Computed values

| Compound | Symmetry | Case | Theory | n-type Seebeck coefficient S (n = 10²⁰ cm⁻³, T = 600 K, scattering rate ∝ DOS) [μV K⁻¹] | Thermoelectric power for 10²⁰ holes/cm³ at 600 K in the DOS scattering model [μV K⁻¹] |
|---|---|---|---|---|---|
| HfTeS | P2/m | temperature: 600, bands: hse06, doping: 20 | Boltzmann transport with scattering in proportion to the density of states (r²SCAN's bands fitted to HSE06's, with spin-orbit coupling) | -16 | 121 |
| WSi$_2$ | C222 | temperature: 600, bands: hse06, doping: 20 | Boltzmann transport with scattering in proportion to the density of states (r²SCAN's bands fitted to HSE06's, with spin-orbit coupling) | -40 | -14 |
| ordered Sb$_2$Te$_{1.5}$Se$_{1.5}$ | R3m | temperature: 600, bands: hse06, doping: 20 | Boltzmann transport with scattering in proportion to the density of states (r²SCAN's bands fitted to HSE06's, with spin-orbit coupling) | -36 | 53 |
| Y2Al2C3 | R-3m | temperature: 600, bands: hse06, doping: 20 | Boltzmann transport with scattering in proportion to the density of states (r²SCAN's bands fitted to HSE06's, with spin-orbit coupling) | -124 | 124 |